Computed values

1. clean Pd(111) single-crystal surface, ordered monolayer of the amine C18H39N (R-NH2 → RNH2*, R = octadecyl), 3.81 molecules per nm², 1 per cell: r2SCAN+rVV10 on rev-vdW-DF2 geometries (remark: not checked against measurements; r2SCAN+rVV10's magnetism here may be an artefact) SAM formation energy per molecule vs the unfunctionalized surface and gas-phase precursor (negative if exothermic) -2.63 eV, bare-surface work function Φ$_0$ 5.35 eV
2. clean Ta(110) single-crystal surface, ordered monolayer of the phosphonic acid C6H7O3P (R-PO(OH)2 → RPO3* + H2, R = phenyl), 5.21 molecules per nm², 2 per cell: r2SCAN+rVV10 on rev-vdW-DF2 geometries (remark: not checked against measurements) SAM formation energy per molecule vs the unfunctionalized surface and gas-phase precursor (negative if exothermic) -4.34 eV, bare-surface work function Φ$_0$ 5.02 eV
3. hydroxylated monoclinic HfO$_2$($\bar{1}$11) with 2.3 terminal and 2.3 bridging OH per nm², ordered monolayer of the aminosilane C22H49NSi (O-H* + R-SiMe2(NMe2) → O-SiMe2R* + HNMe2, R = octadecyl), 2.29 molecules per nm², 1 per cell: r2SCAN+rVV10 on rev-vdW-DF2 geometries (remark: not checked against measurements) SAM formation energy per molecule vs the unfunctionalized surface and gas-phase precursor (negative if exothermic) -2.47 eV
4. clean Cu(110) single-crystal surface, ordered monolayer of the carboxylic acid C7H6O2 (R-COOH → RCOO* + ½ H2, R = phenyl), 3.19 molecules per nm², 2 per cell: BEEF-vdW on rev-vdW-DF2 geometries (remark: not checked against measurements; a thicker slab binds a little more weakly) SAM formation energy per molecule vs the unfunctionalized surface and gas-phase precursor (negative if exothermic) -0.78 eV
5. bare RuO$_2$(110) surface, ordered monolayer of the alcohol C4H10O (R-OH → RO* + H*, R = butyl, H* on a surface anion), 5.1 molecules per nm², 2 per cell: optB88-vdW on rev-vdW-DF2 geometries (remark: not checked against measurements; r2SCAN+rVV10's magnetism here may be an artefact; protons moved, so the layer isn't quite the equation's product; without spin, though the layer may be magnetic) SAM formation energy per molecule vs the unfunctionalized surface and gas-phase precursor (negative if exothermic) -1.94 eV
6. clean Au(111) single-crystal surface, ordered monolayer of the carboxylic acid C12H24O2 (R-COOH → RCOO* + ½ H2, R = undecyl), 5.49 molecules per nm², 2 per cell: BEEF-vdW on rev-vdW-DF2 geometries (remark: not checked against measurements; without the herringbone reconstruction) SAM formation energy per molecule vs the unfunctionalized surface and gas-phase precursor (negative if exothermic) 0.10 eV, bare-surface work function Φ$_0$ 5.37 eV
7. clean Rh(111) single-crystal surface, ordered monolayer of the thiol C6H6S (R-SH → RS* + ½ H2, R = phenyl), 3.22 molecules per nm², 1 per cell: optB88-vdW on rev-vdW-DF2 geometries (remark: not checked against measurements) SAM formation energy per molecule vs the unfunctionalized surface and gas-phase precursor (negative if exothermic) -2.25 eV
8. pristine α-Al$_2$O$_3$(1$\bar{1}$02), ordered monolayer of the amine C12H27N (R-NH2 → RNH2*, R = dodecyl), 2.74 molecules per nm², 2 per cell: optB88-vdW on rev-vdW-DF2 geometries (remark: not checked against measurements) SAM formation energy per molecule vs the unfunctionalized surface and gas-phase precursor (negative if exothermic) -3.12 eV